Crystal	Space group	Functional	Real part of the dielectric function at 633 nm	Im(ε) at 633 nm
VCr2C	No. 63	DFT (r2SCAN)	2.7	30